Within r2SCAN meta-GGA, a freestanding nanowire (growth direction [110], diameter 0.86 nm) of RhSi in P2₁3, No. 198 (Rh₁₅Si₁₅ per period, 30 atoms in total) (remark: not checked against measurements; magnetic here, unlike the bulk, perhaps spuriously) is found to have an excess energy with respect to bulk at 0 K of 0.762 eV atom⁻¹ and an excess energy normalized by the nominal surface area at 0 K of 2.04 J m⁻². Within r2SCAN on rescaled PBEsol geometries, a freestanding nanowire (growth direction [100], diameter 0.48 nm) of Co in Fm3̄m, No. 225 (6 atoms per unit cell) (remark: not checked against measurements) is found to have an excess energy with respect to bulk at 0 K of 1.596 eV atom⁻¹ and an excess energy normalized by the nominal surface area at 0 K of 2.86 J m⁻².